Computed values

According to rev-vdW-DF2, an ordered monolayer of the silanetriol C4H12O3Si (O-H* + R-Si(OH)3 → O-Si(OH)2R* + H2O, R = butyl) on hydroxylated rutile SnO2(110), with 4.7 terminal OH and 4.7 bridging OH per nm² (4.66 molecules per square nanometre, with 2 in the computational cell) (remark: not checked against measurements; sensitive to the slab's thickness; the silanes aren't cross-linked; includes a rearrangement of the surface) has a per-molecule reaction energy ΔE_r (from the uncoated surface and gaseous reactant, ΔE_r < 0 favorable) of -0.57 eV and an areal reaction energy ΔE/A (uncoated surface and gas as reference, ΔE < 0 favorable) of -2.7 eV/nm².